First-principles data

P63mc CdBr2(0001) [4H polytype] on P-3m1 La2O2Se(0001), fit 2 by r2SCAN+rVV10 → work of separation 0.250 J/m^2, shortest interatomic distance across the interface 3.14 Å, dipole-induced potential shift at the interface -0.0343 eV
Co2Rh2Be3Si (P-4m2, no. 115) by DFT-r2SCAN → mass density 7.83 g/cm3, energy above the lowest-energy combination of other phases 40 meV per atom, cohesive energy (E_coh) 5.10 eV per atom, density of states at the Fermi energy 0.27 per eV per atom
Ti(0001) (P63/mmc) grown on Al2O3(01-12) (R-3c) by r2SCAN+rVV10 (remark: this method failed a lab check: work of separation) → work of separation 2.54 J/m^2
LaCu2(10-10) (P6/mmm) grown on ZrN(100) (Fm-3m) by r2SCAN+rVV10 → work of separation 2.17 J/m^2, shortest interatomic distance across the interface 1.96 Å, contact potential difference (CPD) 1.88 eV
TmAu(100) (Pm-3m)/TiO2(100) (P42/mnm) interface by r2SCAN+rVV10 with HSE06 band edges (remark: this method failed a lab check: a barrier's change between two metals on one substrate; 4f levels left out) → φBn 0.456 eV, φBp 2.92 eV
CdS(11-20) (P63mc)/GeO2(10-11) (P3121) interface by r2SCAN+rVV10 with HSE06 band edges → VBO (CdS − GeO2) 2.40 eV, CBO (CdS − GeO2) -0.837 eV
Ti4GaC3 MAX phase by DFT-r2SCAN → atomic volume 12 Å³ per atom
Cc Cu2GeSe3(010) on Fm-3m PbTe(110) by r2SCAN+rVV10 → work of separation 0.448 J/m^2, shortest interatomic distance across the interface 2.69 Å, dipole-induced potential shift at the interface 0.727 eV